First-principles data

Q: What does DFT (r2SCAN) give for RhPS [Pca2_1]?
A: The volume is 15.2 Å^3/atom.

Q: What does DFT (r2SCAN) give for the niobium tin hydride Nb3SnH [P4_2/mmc] (element: H)?
A: The binding energy averaged over all H atoms in the crystal is 0.63 eV atom⁻¹, the volume expansion on H insertion, relative to the empty host is 3.4 %, the energy of the fully H-extracted structure relative to competing phases is -69 meV/atom, the magnitude of the volume expansion relative to the H-free host is 3.4 % and the average binding energy Eb of hydrogen is 0.63 eV.

Q: What does DFT (r2SCAN) give for KMnInS3 [R3m]?
A: The maximum atomic magnetic moment μ_max is 4.14 μ_B, the magnetisation μ0M is 0.00 T and the energy gain of the FM state over the most stable alternative spin configuration is -114.1 meV per magnetic atom.

Task: estimate the DFT (r2SCAN) result for Na3Si5B3O16 [P63].
Answer: computed Eg^dir 6.20 eV